Ti8Mo4CN3 (P-3m1, #164), using the Zr8Mo4CN3 cell parameters / PBEsol / electronic density of states near the Fermi level (within about 0.4 eV): 1.148 states/eV per atom
Cr2SeTe (Amm2, #38), (100) in-plane biaxial strain of -2.25% / PBEsol / electronic density of states near the Fermi level (within about 0.4 eV): 0.699 states/eV per atom / maximum spin magnetic moment on a single atom: 3.082 Bohr magnetons / total energy per atom referenced to zero strain: 4.460 meV atom⁻¹ / direction-averaged in-plane stress σip (positive for tension): -1.580 GPa
Ta6AlSiC4 (P-6m2, #187) / rev-vdW-DF2 / electronic density of states near the Fermi level (within about 0.4 eV): 0.327 states/eV per atom
NbTi3O8 (C2/m), +2.4% biaxial strain in the (100) plane / PBEsol (remark: doubtful: the average over energy may be far from the value at the Fermi level itself, and can even change the other way) / electronic density of states near the Fermi level (within about 0.4 eV): 0.371 states/eV per atom
TiMoSe4 (P-3m1, #164) / optB86b-vdW / electronic density of states near the Fermi level (within about 0.4 eV): 0.278 states/eV per atom
CoNi3Si8 (C2/m, #12), +2% [010] uniaxial strain / PBE / electronic density of states near the Fermi level (within about 0.4 eV): 0.224 states/eV per atom / total energy per atom referenced to zero strain: 2.960 meV atom⁻¹ / uniaxial stress σ (positive in tension): 3.603 GPa
TaVC2 (P-6, #174), using the TaNbC2 cell parameters / r2SCAN / electronic density of states near the Fermi level (within about 0.4 eV): 0.502 states/eV per atom
Co3Ni2Si10 (C2/m), -2% uniaxial strain along [100] / LDA / electronic density of states near the Fermi level (within about 0.4 eV): 0.213 states/eV per atom / total energy per atom referenced to zero strain: 4.128 meV atom⁻¹ / uniaxial stress σ (positive in tension): -5.522 GPa
Ge2Pb5C5 (P3m1), at 1 GPa / optB88-vdW / electronic density of states near the Fermi level (within about 0.4 eV): 0.339 states/eV per atom
W3MoTe8 (Pm, #6), +0.75% [001] uniaxial strain / PBE+D3(BJ) / electronic density of states near the Fermi level (within about 0.4 eV): 0.308 states/eV per atom / total energy per atom referenced to zero strain: 0.156 meV atom⁻¹ / uniaxial stress σ (positive in tension): 0.249 GPa
NbMoReWS8 (Pmm2, #25), (010) in-plane biaxial strain of +1% / LDA / electronic density of states near the Fermi level (within about 0.4 eV): 0.346 states/eV per atom / total energy per atom referenced to zero strain: 2.465 meV atom⁻¹ / direction-averaged in-plane stress σip (positive for tension): 2.387 GPa
Zr8Mo4CN3 (P-3m1), at 8 GPa / r2SCAN+SOC / electronic density of states near the Fermi level (within about 0.4 eV): 0.858 states/eV per atom
NbWMo2Se8 (P-6m2), -1.5% uniaxial strain along [1-100] / LDA / electronic density of states near the Fermi level (within about 0.4 eV): 0.238 states/eV per atom
antiperovskite Mn3PdN (Pm-3m), spins alternating (111) planes / PBE (remark: doubtful) / electronic density of states near the Fermi level (within about 0.4 eV): 1.224 states/eV per atom / maximum spin magnetic moment on a single atom: 2.613 Bohr magnetons / spin polarisation in the vicinity of the Fermi level: 2.14 %
Cr2MoO9 (Cmmm) / PW91 / electronic density of states near the Fermi level (within about 0.4 eV): 0.361 states/eV per atom
MnPBr (Pca21, #29), FM / PBE / electronic density of states near the Fermi level (within about 0.4 eV): 0.601 states/eV per atom / spin polarisation in the vicinity of the Fermi level: -73.21 % / maximum spin magnetic moment on a single atom: 1.173 Bohr magnetons
NbReS2Te2 (Pmn21, #31), +2.4% equibiaxial strain in (001), other strain components zero / r2SCAN+rVV10 / electronic density of states near the Fermi level (within about 0.4 eV): 0.380 states/eV per atom
GeSi2C3 (C2/m, #12) / SCAN / electronic density of states near the Fermi level (within about 0.4 eV): 0.166 states/eV per atom
Sn3Ge8Si3 (Cm, #8), +0.75% [001] uniaxial strain / PBE / electronic density of states near the Fermi level (within about 0.4 eV): 0.086 states/eV per atom / total energy per atom referenced to zero strain: 0.319 meV atom⁻¹ / uniaxial stress σ (positive in tension): 0.563 GPa
TaW2Mo2C5 (P3m1), P3m1 order with 17% unlike pairs / PBE / electronic density of states near the Fermi level (within about 0.4 eV): 0.296 states/eV per atom
Sb (P63/mmc) / r2SCAN+D3(BJ) / electronic density of states near the Fermi level (within about 0.4 eV): 0.617 states/eV per atom
rhombohedral boron subnitride B13N2, at a pressure of 8 GPa / r2SCAN / electronic density of states near the Fermi level (within about 0.4 eV): 0.175 states/eV per atom
HfMoZrWO8 (P2, #3) / LDA / electronic density of states near the Fermi level (within about 0.4 eV): 0.448 states/eV per atom / spin polarisation in the vicinity of the Fermi level: 7.64 % / maximum spin magnetic moment on a single atom: 1.874 Bohr magnetons
PbGeCSi (P3m1, #156), at a pressure of 3 GPa / SCAN / electronic density of states near the Fermi level (within about 0.4 eV): 0.191 states/eV per atom